Computed values

Q: What does G₀W₀@r2SCAN + r2SCAN relaxation energies give for the P_O defect in ZrHfO4 (P-1) (ordered alloy, Wyckoff 2i, site environment 1 Hf + 2 Zr + 1 O, d_avg = 2.20 Å) (remark: an unsure finite-size correction; the host's gap may be too narrow; not converged with the cell's size; not checked against measurements)?
A: The ε(+5/+3) − E_v is 2.58 eV.